Computed values

Crystal; Symmetry; System; Theory; Remark; Result
rock-salt PbSe; Fm-3m; interstitial Pd; r2SCAN+rVV10 with HSE06 band edges; "a lower state may be missing; a further charge may be stable; this method missed its lab check"; only stable charge 0.00 e
HCHO(a) → CH2(a) + O(a) on Ir(111) precovered with 1.9 hexafluoroacetylacetonato ligands/nm²; -; 1.61 nm² cell, hfac: hexafluoroacetylacetonate; RPBE//rev-vdW-DF2; not checked against measurements; reaction energy (each species adsorbed separately) -0.05 eV
solution equilibrium [Ti(H2O)6]^3+ + C5H7O2^- <=> [Ti(C5H7O2)(H2O)4]^2+ + 2 H2O with water as the solvent; -; ligand, in any protonation state: acetylacetonate; PBE0-D3(BJ)/SMD//B3LYP-D4 with 12 explicit outer waters; "the same calculation in ωB97M-V/SMD missed its lab check; the method's mean absolute error on like measurements is 3.3 log units"; log10 of the binding constant at 25 °C 15.8
a-InGaZnO (In:Ga:Zn = 2:1:3); -; "In atom (neighbours O at 2.13, 2.16, 2.18, 2.23 and 2.26 Å; H at 1.96 Å; nearest metal Zn at 3.08 Å; 1.96 Å from the defect) at an O vacancy holding two H (charge 0; as two H on metals; the missing O was bonded to 3 In and 1 Zn; nearest metals In at 2.0 Å, In at 2.1 Å, Zn at 2.5 Å, In at 2.6 Å and Zn at 3.2 Å)"; r2SCAN ΔSCF; "not checked against measurements; a learned potential made the glass"; core-level In 3d binding-energy shift (relative to its element's mean in the defect-free film) 0.03 eV